IrCuAl₄ in I422 / DFT (PBEsol) / average DOS within approximately ±0.4 eV of the Fermi level: 0.419 states/eV per atom
W₂MoN₃ in P6̄m2, carbon atom occupying a nitrogen lattice site (next to 6 W), +2% biaxial strain in the (0001) plane, 1/12 doping / DFT (PBEsol) / average DOS within approximately ±0.4 eV of the Fermi level: 0.514 states/eV per atom
CdSiCTe in P3m1, Ga substituting for Si, 1 in 9 / DFT (PBEsol) / average DOS within approximately ±0.4 eV of the Fermi level: 0.252 states/eV per atom
Pt3Ni5Si8 in Pm, Pd substituting for Ni (site 2 of 5), 20% Pd / DFT (PBEsol) / average DOS within approximately ±0.4 eV of the Fermi level: 0.299 states/eV per atom
TiV₂TaO₈ in Pm / DFT (PBEsol) / average DOS within approximately ±0.4 eV of the Fermi level: 0.348 states/eV per atom / spin polarisation near the Fermi level: 92.52 % / maximum local spin moment: 1.419 μ_B
Co₃NiSi₈ in I4/mmm / DFT (PBEsol) / average DOS within approximately ±0.4 eV of the Fermi level: 0.253 states/eV per atom
Ti₂NbCN₂ in P3m1, neutral carbon-site vacancy, 24-atom supercell / DFT (PBE) / average DOS within approximately ±0.4 eV of the Fermi level: 0.437 states/eV per atom
Zr2Rh in I4/mcm / DFT-LDA / average DOS within approximately ±0.4 eV of the Fermi level: 1.268 states/eV per atom